SrRh2As2 (P21/c)
functional: DFT (PBEsol)
plasma energy: 2.4 eV
root mean square Fermi speed: 0.37 ×10⁶ m/s
coupling weighted logarithmic mean phonon energy: 13 meV
coupling weighted root mean square phonon energy: 16 meV
lambda times mean square phonon energy: 84 meV²
phonon energy below which half of lambda lies: 13 meV

SrPtSb (P-6m2, #187)
functional: PBEsol with spin–orbit coupling
plasma energy: 4.7 eV
root mean square Fermi speed: 0.67 ×10⁶ m/s
coupling weighted logarithmic mean phonon energy: 7.9 meV
coupling weighted root mean square phonon energy: 10 meV
lambda times mean square phonon energy: 54 meV²
phonon energy below which half of lambda lies: 7.0 meV

TiP-type ZrP
functional: r2SCAN meta-GGA
plasma energy: 3.2 eV
root mean square Fermi speed: 0.48 ×10⁶ m/s
coupling weighted logarithmic mean phonon energy: 21 meV
coupling weighted root mean square phonon energy: 27 meV
lambda times mean square phonon energy: 180 meV²
phonon energy below which half of lambda lies: 20 meV

Re3As7 (Im-3m, #229)
functional: r2SCAN meta-GGA
plasma energy: 1.7 eV
root mean square Fermi speed: 0.16 ×10⁶ m/s
states of both spins at Fermi level: 0.73 per eV per atom
electron phonon coupling lambda: 1.31
transport electron phonon coupling: 1.27
phonon energy below which half of the transport coupling lies: 14 meV

PrRu2Ge2 (I4/mmm)
functional: r2SCAN meta-GGA
plasma energy (a): 3.6 eV
plasma energy (c): 5.7 eV

LaIrAs (I4_1md, #109)
functional: r2SCAN meta-GGA
plasma energy: 3.1 eV
root mean square Fermi speed: 0.40 ×10⁶ m/s
coupling weighted logarithmic mean phonon energy: 9.7 meV
coupling weighted root mean square phonon energy: 12 meV
lambda times mean square phonon energy: 120 meV²
phonon energy below which half of lambda lies: 9.5 meV

Dy3Cu4Ge4 (Immm, #71)
functional: r2SCAN meta-GGA
plasma energy: 3.2 eV
root mean square Fermi speed: 0.63 ×10⁶ m/s
states of both spins at Fermi level: 0.18 per eV per atom
electron phonon coupling lambda: 0.18
transport electron phonon coupling: 0.18
phonon energy below which half of the transport coupling lies: 14 meV

Sc2AsSe (P6_3/mmc, #194)
functional: r2SCAN meta-GGA
plasma energy: 3.6 eV
root mean square Fermi speed: 0.44 ×10⁶ m/s
coupling weighted logarithmic mean phonon energy: 22 meV
coupling weighted root mean square phonon energy: 25 meV
lambda times mean square phonon energy: 170 meV²
phonon energy below which half of lambda lies: 25 meV

AuSn (Pnma, #62)
functional: PBEsol with spin–orbit coupling
plasma energy: 7.0 eV
root mean square Fermi speed: 0.93 ×10⁶ m/s
states of both spins at Fermi level: 0.46 per eV per atom
electron phonon coupling lambda: 0.74
transport electron phonon coupling: 0.76
phonon energy below which half of the transport coupling lies: 6.9 meV

YRu4Sn6 (I-42m)
functional: PBEsol with spin–orbit coupling
plasma energy: 1.5 eV
root mean square Fermi speed: 0.17 ×10⁶ m/s
states of both spins at Fermi level: 0.63 per eV per atom
electron phonon coupling lambda: 0.41
transport electron phonon coupling: 0.43
phonon energy below which half of the transport coupling lies: 13 meV

ZrSnTe (P4/nmm, #129)
functional: r2SCAN meta-GGA
plasma energy (a): 2.6 eV
plasma energy (c): 0.79 eV

Co2Al2Si (P-3m1, #164)
functional: r2SCAN meta-GGA
plasma energy (a): 5.4 eV
plasma energy (c): 4.1 eV

BiPtTe (P2_13, #198)
functional: PBEsol with spin–orbit coupling
plasma energy: 3.7 eV
root mean square Fermi speed: 0.50 ×10⁶ m/s
states of both spins at Fermi level: 0.51 per eV per atom
electron phonon coupling lambda: 0.59
transport electron phonon coupling: 0.56
phonon energy below which half of the transport coupling lies: 7.5 meV

HfRh3Zn2 (P-3m1, #164)
functional: PBEsol with spin–orbit coupling
plasma energy (a): 4.1 eV
plasma energy (c): 3.4 eV

BaRuIrGe2 (I-4m2)
functional: PBEsol with spin–orbit coupling
plasma energy: 3.5 eV
root mean square Fermi speed: 0.50 ×10⁶ m/s
coupling weighted logarithmic mean phonon energy: 13 meV
coupling weighted root mean square phonon energy: 18 meV
lambda times mean square phonon energy: 76 meV²
phonon energy below which half of lambda lies: 12 meV

W3Mo (P2/m, #10)
functional: PBEsol with spin–orbit coupling
plasma energy: 7.2 eV
root mean square Fermi speed: 0.84 ×10⁶ m/s
coupling weighted logarithmic mean phonon energy: 20 meV
coupling weighted root mean square phonon energy: 22 meV
lambda times mean square phonon energy: 140 meV²
phonon energy below which half of lambda lies: 20 meV

NbO (Pm-3m)
functional: r2SCAN meta-GGA
plasma energy: 5.4 eV
root mean square Fermi speed: 0.63 ×10⁶ m/s
coupling weighted logarithmic mean phonon energy: 25 meV
coupling weighted root mean square phonon energy: 30 meV
lambda times mean square phonon energy: 480 meV²
phonon energy below which half of lambda lies: 22 meV

Dy3Ni6Al2 (Im-3m, #229)
functional: r2SCAN meta-GGA
plasma energy: 2.2 eV
root mean square Fermi speed: 0.23 ×10⁶ m/s
coupling weighted logarithmic mean phonon energy: 17 meV
coupling weighted root mean square phonon energy: 21 meV
lambda times mean square phonon energy: 140 meV²
phonon energy below which half of lambda lies: 18 meV

Li3Hg (Fm-3m)
functional: r2SCAN meta-GGA
plasma energy: 6.8 eV
root mean square Fermi speed: 0.88 ×10⁶ m/s
states of both spins at Fermi level: 0.39 per eV per atom
electron phonon coupling lambda: 0.82
transport electron phonon coupling: 0.85
phonon energy below which half of the transport coupling lies: 5.2 meV

Y2Ni2In (Cmmm, #65)
functional: r2SCAN meta-GGA
plasma energy: 4.4 eV
root mean square Fermi speed: 0.54 ×10⁶ m/s
coupling weighted logarithmic mean phonon energy: 14 meV
coupling weighted root mean square phonon energy: 16 meV
lambda times mean square phonon energy: 68 meV²
phonon energy below which half of lambda lies: 15 meV

PrB2C2 (P4/mbm, #127)
functional: r2SCAN meta-GGA
plasma energy: 5.1 eV
root mean square Fermi speed: 0.78 ×10⁶ m/s
coupling weighted logarithmic mean phonon energy: 37 meV
coupling weighted root mean square phonon energy: 56 meV
lambda times mean square phonon energy: 1300 meV²
phonon energy below which half of lambda lies: 36 meV

La2CuSb4 (P-4m2, #115)
functional: PBEsol with spin–orbit coupling
plasma energy: 4.3 eV
root mean square Fermi speed: 0.68 ×10⁶ m/s
states of both spins at Fermi level: 0.41 per eV per atom
electron phonon coupling lambda: 0.34
transport electron phonon coupling: 0.41
phonon energy below which half of the transport coupling lies: 12 meV

Zr5Sb3As (P6_3/mcm, #193)
functional: r2SCAN meta-GGA
plasma energy (a): 2.9 eV
plasma energy (c): 3.8 eV

Zr3Rh (Cmcm, #63)
functional: r2SCAN meta-GGA
plasma energy (a): 3.6 eV
plasma energy (b): 2.7 eV
plasma energy (c): 2.9 eV